First-principles data

1. initially bare Cu(111), then modified (added H: 6.1 per nm²), recoil ejection of CuH from the surface, kick along the outward normal to the group CuH as a whole with ligands that it shared with its neighbours, which has 9 Cu-Cu, 1 Cu-H and 2 H-Cu bonds to the surface and whose Cu lies 0.94 Å below the highest atom, 0.66 nm² cell at 0 K, one trajectory after a recoil of 5.365 eV: r2SCAN molecular dynamics gain in potential energy (at 134.82 fs) 4.84 eV, gain in potential energy (at 178.82 fs) 4.98 eV
2. pristine Si0.5Ge0.5(100) in the p(2×2) asymmetric-dimer configuration, one impact of a neutral 15 eV Ar atom, 0° incidence, aimed 0.1 Å from the midpoint of the widest opening between the uppermost atoms, line of flight 0.51 Å from a Ge atom lying 2.9 Å beneath the top and 1.52 Å from another Ge atom lying 4.3 Å beneath the top, T_slab = 0 K, depths below the topmost host atom (negative above): r2SCAN molecular dynamics (remark: one trajectory, not a mean) gain in potential energy (at 48.7 fs) 10.05 eV, gain in potential energy (at 63.6 fs) 6.06 eV, gain in potential energy (at 91.8 fs) 7.19 eV, gain in potential energy (at 121.5 fs) 7.94 eV, gain in potential energy (at 161 fs) 7.62 eV, gain in potential energy (at 186.6 fs) 6.51 eV
3. initially bare Al(111), then modified (added O: 7.3 per nm²), recoil ejection of Al from the surface, kick along the outward normal to the Al atom, which has 8 Al-Al and 2 Al-O bonds to the surface and lies 0.70 Å below the highest atom, 0.83 nm² cell at 0 K, one trajectory after a recoil of 7.078 eV: r2SCAN molecular dynamics gain in potential energy (at 64.46 fs) 4.68 eV, gain in potential energy (at 81.3 fs) 5.35 eV, gain in potential energy (at 102.3 fs) 5.44 eV, gain in potential energy (at 126.3 fs) 5.71 eV
4. initially clean Si(100)-p(2×2) buckled-dimer surface with F at a coverage of 13.5 × 10¹⁴ cm⁻², one impact of a neutral 25 eV Ar atom, incident along the normal, aimed at a point 0.1 Å from the highest atom, which is F, on a line that passes 0.10 Å from F 1.0 Å above the top and 1.01 Å from Si 0.2 Å below the top, slab at 0 K, depths below the host's highest atom, negative above it: r2SCAN molecular dynamics (remark: one trajectory, not a mean) gain in potential energy (at 1.2 fs) -0.01 eV, gain in potential energy (at 7.1 fs) 0.15 eV, gain in potential energy (at 13.1 fs) 2.11 eV, gain in potential energy (at 19.9 fs) 9.55 eV, gain in potential energy (at 36.5 fs) 5.83 eV, gain in potential energy (at 61.2 fs) 7.13 eV
5. β-Si3N4(0001), bare and reconstructed, one impact of a neutral 5 eV Cl atom, perpendicular incidence, aimed at a spot 0.1 Å from the uppermost Si, trajectory missing an Si 0.6 Å below the top by 0.10 Å and an N at the top by 1.66 Å, substrate temperature 0 K, depths below the highest host atom, negative above it: r2SCAN molecular dynamics (remark: one trajectory, not a mean) gain in potential energy (at 119 fs) 1.46 eV, gain in potential energy (at 161.2 fs) 1.17 eV, gain in potential energy (at 203.3 fs) 0.72 eV, gain in potential energy (at 245.4 fs) 0.05 eV
6. amorphous HfO2 with 6.7 OH per nm², then with OH replaced by F at 5.0 per nm², recoil ejection of HfF from the surface, HfF (bridging ligands included) given a 26.71 eV kick normal to and out of the surface, 5 Hf-O and 1 F-Hf bonds to the surface, Hf lying 4.36 Å below the top atom, 1.19 nm² lateral cell, 0 K, one MD run: r2SCAN molecular dynamics (remark: may be off, as the trajectory didn't conserve energy well; a learned potential made the glass) gain in potential energy (at 94.3 fs) 12.26 eV, gain in potential energy (at 112.3 fs) 12.81 eV, gain in potential energy (at 136.3 fs) 14.39 eV, gain in potential energy (at 157.3 fs) 14.40 eV, gain in potential energy (at 181.3 fs) 13.27 eV, gain in potential energy (at 211.3 fs) 15.76 eV
7. Mo(110), with half a layer of O in threefold hollows (2×1), one impact of a neutral 25 eV Kr atom, incident along the normal, aimed at a point 0.1 Å from the highest Mo atom, on a line that passes 1.77 Å from O 1.1 Å above the top and 1.78 Å from O 1.1 Å above the top, slab at 0 K, depths below the host's highest atom, negative above it: r2SCAN molecular dynamics (remark: one trajectory, not a mean) gain in potential energy (at 249.2 fs) 7.04 eV, gain in potential energy (at 375.2 fs) 9.91 eV
8. rearranged amorphous InGaZnO4 with OH, then modified by replacing OH with Br (6.9 per nm²), recoil ejection of ZnBr from the surface, kick along the outward normal to the group ZnBr as a whole with ligands that it shared with its neighbours, which has 2 Zn-O, 1 Zn-Br, 1 Br-In and 1 Br-Zn bonds to the surface and whose Zn lies 1.66 Å below the highest atom, 1.16 nm² cell at 0 K, one trajectory after a recoil of 4.775 eV: r2SCAN molecular dynamics (remark: may be off, as the trajectory didn't conserve energy well; a learned potential made the glass) gain in potential energy (at 218.04 fs) 2.72 eV, gain in potential energy (at 269.03 fs) 2.78 eV, gain in potential energy (at 326.03 fs) 2.98 eV, gain in potential energy (at 371.03 fs) 2.97 eV, gain in potential energy (at 449.03 fs) 2.79 eV, gain in potential energy (at 524.03 fs) 3.46 eV
9. amorphous SiO2 with fluorine, reconstructed, one impact of a neutral 50 eV Ar atom, polar angle 0°, aim 0.1 Å from highest Si, trajectory clearing F at 0.8 Å above the top by 0.89 Å and Si at 0.4 Å below the top by 0.10 Å, T_slab = 0 K, depth origin at the host's highest atom, positive downward: r2SCAN molecular dynamics (remark: one trajectory, not a mean; a learned potential made the glass) gain in potential energy (at 25.6 fs) 16.52 eV, gain in potential energy (at 38.6 fs) 15.71 eV, gain in potential energy (at 51.2 fs) 18.66 eV, gain in potential energy (at 62.7 fs) 19.92 eV, gain in potential energy (at 74.7 fs) 21.03 eV, gain in potential energy (at 115.9 fs) 26.67 eV